cubic aluminium arsenide (space group #216), pulled along [100] under a steady isostatic pressure of 8 GPa, otherwise free to deform, stress and strain zeroed after pressurization | r2SCAN (remark: past the first instability in r2SCAN) | length of the most stretched Al–As bond at 22.5% tensile strain 2.491 angstrom | length of the most stretched Al–As bond at 25% tensile strain 2.509 angstrom | length of the most stretched Al–As bond at 27.5% tensile strain 2.527 angstrom | length of the most stretched Al–As bond at 30% tensile strain 2.541 angstrom | length of the most stretched Al–As bond at 32.5% tensile strain 2.552 angstrom | length of the most stretched Al–As bond at 35% tensile strain 2.553 angstrom